First-principles data

Calculations on the (0 0 1) surface plane of SmNbSi in P4/nmm with the study of adsorption in HSE06+D4 (starting from r2SCAN's structures) yield an O adsorption energy (HSE06+D4) of -1.59 eV.
Calculations on the (110) surface of Sr2PdAl2 in C2/c with the study of adsorption in HSE06+D4 (starting from r2SCAN's structures) yield an O adsorption energy (HSE06+D4) of -2.43 eV.
Calculations on the (310) surface of YZr4N4 in I4/m with the study of adsorption in HSE06+D4 (starting from r2SCAN's structures) yield an O adsorption energy (HSE06+D4) of -3.27 eV.
Calculations on the (0 0 1) surface plane of BaIrGe₃ in I4mm with the study of adsorption in HSE06+D4 (starting from r2SCAN's structures) (remark: on one of two sides that nearly tie) yield an O adsorption energy (HSE06+D4) of 0.01 eV and a HSE06+D4 adsorption energy difference (C minus O) of 2.969 eV.
Calculations on the (10-12) surface of Ba3As2P in P-62m with the study of adsorption in HSE06+D4 (starting from r2SCAN+rVV10's structures) yield an O adsorption energy (HSE06+D4) of -0.77 eV.
With the study of adsorption in HSE06+D4 (starting from r2SCAN's structures), we obtain for the (1 1 0) surface plane of Nb₃Mo in P4/mmm an O adsorption energy (HSE06+D4) of -2.489 eV.
With the study of adsorption in HSE06+D4 (starting from r2SCAN+rVV10's structures), we obtain for the (0 1 0) surface plane of CdZn₂Te₃ in Cc an O adsorption energy (HSE06+D4) of 2.09 eV, a S adsorption energy (HSE06+D4) of 0.48 eV and a HSE06+D4 adsorption energy difference (O minus S) of 1.614 eV.
With the study of adsorption in HSE06+D4 (starting from r2SCAN's structures), we obtain for the (1 1 0) surface plane of Al₂SbAs in I4̄2d (slab: large) an O adsorption energy (HSE06+D4) of 0.09 eV, a S adsorption energy (HSE06+D4) of -0.70 eV and a HSE06+D4 adsorption energy difference (O minus S) of 0.787 eV.
With the study of adsorption in HSE06+D4 (starting from r2SCAN+rVV10's structures), we obtain for the (0 1 0) surface plane of PtGeSe in Pca2₁ an O adsorption energy (HSE06+D4) of 1.83 eV, a S adsorption energy (HSE06+D4) of 0.52 eV and a HSE06+D4 adsorption energy difference (O minus S) of 1.312 eV.
Calculations on the (1 0 1̄) surface plane of Nb₂VC₂ in C2/c with the study of adsorption in HSE06+D4 (starting from r2SCAN's structures) yield an O adsorption energy (HSE06+D4) of -2.349 eV.
Calculations on the (1 0 2) surface plane of Si₂BP in I4̄2d (slab: large) with the study of adsorption in HSE06+D4 (starting from r2SCAN's structures) yield an O adsorption energy (HSE06+D4) of -1.17 eV.
Calculations on the (0 1 0) surface plane of CuGe₂P₃ in Cc with the study of adsorption in HSE06+D4 (starting from r2SCAN's structures) yield an O adsorption energy (HSE06+D4) of 0.60 eV, a S adsorption energy (HSE06+D4) of -0.14 eV and a HSE06+D4 adsorption energy difference (O minus S) of 0.74 eV.
Calculations on the (0 0 1) surface plane of Mg₃CdTe₄ in P4̄m2 with the study of adsorption in HSE06+D4 (starting from r2SCAN+rVV10's structures) yield an O adsorption energy (HSE06+D4) of 1.65 eV, a S adsorption energy (HSE06+D4) of 0.45 eV and a HSE06+D4 adsorption energy difference (O minus S) of 1.197 eV.
Calculations on the (110) surface of Sc2RhIn in Fm-3m with the study of adsorption in HSE06+D4 (starting from r2SCAN's structures) yield an O adsorption energy (HSE06+D4) of -2.575 eV.
Calculations on the (3 1 1̄) surface plane of Zr₂Nb₂C₃ in C2/m with the study of adsorption in HSE06+D4 (starting from r2SCAN's structures) yield an O adsorption energy (HSE06+D4) of -2.40 eV.
Calculations on the (0 1 0) surface plane of HfNb₃ in Immm with the study of adsorption in HSE06+D4 (starting from r2SCAN's structures) yield an O adsorption energy (HSE06+D4) of -3.06 eV.